r2SCAN run on Nb4WBe2Si (#140) finished: elastic shear modulus = 122 GPa, E = 304 GPa
r2SCAN+rVV10 run on orthorhombic indium monosulfide (#58) finished: elastic shear modulus = 22 GPa, E = 54 GPa